G0W0@ωB97X-D3(BJ)//ωB97X-D3(BJ) gives gaseous Rh(EtCp)(CO) (name: carbonyl(ethylcyclopentadienyl)rhodium) (remark: not checked against measurements; a ground state's spin is unsure) a binding energy of occupied level 7 counted down from the HOMO, degenerate levels counted once of 12.5 eV, a binding energy of occupied level 8 counted down from the HOMO, degenerate levels counted once of 13.3 eV, a binding energy of occupied level 9 counted down from the HOMO, degenerate levels counted once of 13.8 eV, a binding energy of occupied level 10 counted down from the HOMO, degenerate levels counted once of 14.2 eV, a binding energy of occupied level 11 counted down from the HOMO, degenerate levels counted once of 14.6 eV and a binding energy of occupied level 12 counted down from the HOMO, degenerate levels counted once of 14.9 eV.